Calculated properties

interstitial O near the interface of amorphous HfO2 on amorphous InGaZn4O7, 1.0 Å into the amorphous InGaZn4O7 from interface 2, bonded to 2 O at charge +2, bonded to 2 Hf + 1 Zn at charge -2; r²SCAN (remark: one site in one model; the glass itself may hold the carrier; the defect moves or rebonds away from this site; the same calculation in HSE06 missed its lab check); transition level above valence band of amorphous InGaZn4O7 (+2/0) 0.15 eV
Ga2O3 in the amorphous phase, Ga atom (bonded to 4 O; to 5 O without the defect; 2.06 Å from the defect) at an O vacancy (charge 0; the missing O was bonded to 4 Ga; nearest metals Ga at 2.0 Å, Ga at 2.1 Å, Ga at 2.3 Å, Ga at 2.3 Å and Ga at 3.1 Å); LAK on r2SCAN geometries (remark: such values missed their lab check; a learned potential made the glass; the sign means little, as η is near 1); quadrupole coupling C_Q of ⁷¹Ga -20.5 MHz
an α-In2Se3-type monolayer of AlGaSe3 (Se-Al-Se-Ga-Se from the bottom), the polar form is the one with its fourfold metal below, uniform polarization reversal at fixed lattice, starting with the fourfold metal below and sixfold above, s is the path length over all atoms; r2SCAN+rVV10 (remark: not checked against measurements); energy relative to the start at s = 2.46 Å -28.1 meV per 5-atom cell; energy relative to the start at s = 2.79 Å -52.4 meV per 5-atom cell; energy relative to the start at s = 3.15 Å -100.2 meV per 5-atom cell; energy relative to the start at s = 3.47 Å -180.6 meV per 5-atom cell; energy relative to the start at s = 3.78 Å -261.8 meV per 5-atom cell; energy relative to the start at s = 4.12 Å -313.3 meV per 5-atom cell
polar Pca2₁ phase of HfO2 with 6.25 cat.% La and compensating vacancies on 1.56% of O sites, ε = +2% (biaxial), (001) film, Hf30La2O63 SQS supercell, uniform P reversal along the tetragonal-mediated path; r2SCAN+rVV10 (remark: the tetragonal structure is no minimum here, so the path may pass by others); mean travel of the anions relative to the cations 0.479 Å; effective charge of an anion over its travel -1.86 e
amorphous In-Ga oxide (In:Ga = 3:1), O atom (neighbours Ga at 2.04 Å (which has 5 O), In at 2.15 Å (6 O), In at 2.18 Å (6 O), In at 2.22 Å (6 O)), defect-free, quenched sample 5, 1 eV broadening, energy scale calibrated to ZnO's measured peak; r2SCAN with a full core hole (remark: not checked against measurements; a learned potential made the glass); peak cross-section of the O K-edge absorption (1st of 3 peaks) 1.19 Mb; peak cross-section of the O K-edge absorption (2nd of 3 peaks) 0.59 Mb; peak cross-section of the O K-edge absorption (3rd of 3 peaks) 0.84 Mb
tetragonal-phase (P4mm) PbTiO3(001) with NbO2-terminated SrNbO3(001) top and bottom contacts shorted together, 17 cation planes thick, ending in PbO, cubic perovskite SrNbO3 strained to fit the film, started as one domain, polarity named as it started; r2SCAN+rVV10 (remark: not checked against measurements); mean out-of-plane polar cation-anion offset in the bulk 0.41 Å
rhombohedral Bi2Se3 (R-3m), Ti on Bi's site; r2SCAN+rVV10 with HSE06 band edges + a hydrogenic model with r2SCAN's band mass (remark: spin-orbit coupling matters here, and is left out; less sure for a partly filled d or f shell; this method missed its lab check); transition level above valence band (+1/0) 0.81 eV; transition level below conduction band (+1/0) 0.00 eV
TaN (Fm-3m), unsupported 1.76-nm-thick nanosheet with (100) faces, made, 8-monolayer film, J ∥ [001], 300 K; PBEsol on rescaled r2SCAN geometries (remark: not checked against measurements); ballistic conductance per width (Fermi level shifted by -0.2 eV) 22.0 G₀/nm; ballistic conductance per width (Fermi level shifted by -0.1 eV) 22.3 G₀/nm; ballistic conductance per width (Fermi level shifted by +0.1 eV) 23.1 G₀/nm; ballistic conductance per width (Fermi level shifted by +0.2 eV) 22.7 G₀/nm
α-cristobalite SiO2(101) slab bearing 4.9 single silanols (≡Si-OH) per square nanometer of surface, band of the bend of OH bonded to Si (mixed with the Si-O stretch of OH bonded to Si; motion of the slab's own bonds; the lower in wavenumber of 2 such; one mode per cell) at the reacting site after the step O-Ru(C5H5)* + H2O → O-Ru(OH)* + CpH (earlier: RuCp2 binds at O-H and loses Cp as CpH), A_cell = 1.6 nm²; GGA-PBEsol (remark: such values missed their lab check in r2SCAN+rVV10; the product may have lower forms); harmonic wavenumber 868 cm-1
HfZrO4 (Pc), Y on Zr's site next to Y on Zr's site, an ordered alloy, in its lowest form at each charge; r²SCAN (remark: the pair may not be bound; not checked against measurements); lowest principal value of the elastic dipole (positive if it expands the crystal) (charge -2, Fermi level at the valence band top) 11.7 eV; middle principal value of the elastic dipole (positive if it expands the crystal) (charge -2, Fermi level at the valence band top) 22.1 eV; highest principal value of the elastic dipole (positive if it expands the crystal) (charge -2, Fermi level at the valence band top) 23.1 eV
B diffusion along the Σ17 (530)[001] symmetric tilt grain boundary in bcc Mo; RPBE (remark: the same calculation in r2SCAN missed its lab check); energy of the substitutional B above the most stable state of B there 1.56 eV; energy of the interstitial B above the most stable state of B there 0.00 eV
c-In2O3, carbon–tin defect pair (C_O–Sn_In), charge 0, spin 1/2, on the In site with 6 O at a mean 2.18 Å, about C1 symmetry, nucleus: O with 4 In at 2.12 to 2.32 Å, 2.98 Å from the atom with the most spin; PBEsol on HSE06 geometries; isotropic ¹⁷O hyperfine coupling a -16.7 MHz; axial ¹⁷O hyperfine coupling b (A∥ = a + 2b) -9.42 MHz; quadrupole coupling eQVzz/h of ¹⁷O 3.09 MHz; net spin on the atom (in its Voronoi cell) 0.056 electrons